YCuAs2 in P4/nmm by r2SCAN → NN Cu–As separation 2.49 Å, As–As nearest-neighbor distance 2.75 Å, NN Y–As separation 2.94 Å
K2Ce2Se5 in Cmce by r2SCAN+rVV10 → NN Ce–Se separation 2.84 Å, NN K–Se separation 3.24 Å
TaVB2 in Amm2 by r2SCAN → B–B nearest-neighbor distance 1.83 Å, NN V–B separation 2.30 Å, NN Ta–B separation 2.34 Å
C12H8Br2O in Ccc2 by r2SCAN+rVV10 → NN C–H separation 1.08 Å, NN C–O separation 1.38 Å, C–C nearest-neighbor distance 1.39 Å, NN C–Br separation 1.90 Å
Sc2Ni in Pnma by r2SCAN → NN Sc–Ni separation 2.51 Å
Fe4Ni3Pt4 in Immm by r2SCAN → NN Fe–Ni separation 2.54 Å, NN Fe–Pt separation 2.60 Å, NN Ni–Pt separation 2.61 Å
Cs2HgB9Se9 in P-1 by r2SCAN → B–B nearest-neighbor distance 1.76 Å, NN B–Se separation 1.93 Å, NN Hg–Se separation 2.57 Å, NN Cs–Se separation 3.63 Å
Ba3Pd4Zn2 in C2/m by r2SCAN → NN Pd–Zn separation 2.58 Å, NN Ba–Pd separation 3.22 Å
CaAsO2I in P2_1/m by r2SCAN → NN As–O separation 1.77 Å, NN Ca–O separation 2.34 Å, NN Ca–I separation 3.23 Å
HfRhSi2 in Cmcm by r2SCAN → NN Rh–Si separation 2.32 Å, NN Hf–Si separation 2.77 Å
EuNiOSe in P4/nmm by r2SCAN → NN Eu–O separation 2.28 Å, NN Ni–Se separation 2.42 Å
CuAl2(P2O7)2 in P2_1/c by r2SCAN → NN P–O separation 1.48 Å, NN Al–O separation 1.83 Å, NN Cu–O separation 1.92 Å
hexagonal rhenium diboride in P6_3/mmc by r2SCAN → B–B nearest-neighbor distance 1.82 Å, NN Re–B separation 2.22 Å
Ti2InB2 in Cmmm by r2SCAN → B–B nearest-neighbor distance 1.72 Å, NN Ti–B separation 2.29 Å, NN In–B separation 2.77 Å
Sr4PdAg2 in C2/m by r2SCAN → Ag–Ag nearest-neighbor distance 2.87 Å, NN Sr–Pd separation 3.02 Å
C16H13BrFN3O2S in P-1 by r2SCAN+rVV10 → NN C–H separation 1.08 Å, NN C–N separation 1.29 Å, NN C–F separation 1.35 Å, C–C nearest-neighbor distance 1.37 Å, NN O–S separation 1.44 Å, NN C–Br separation 1.90 Å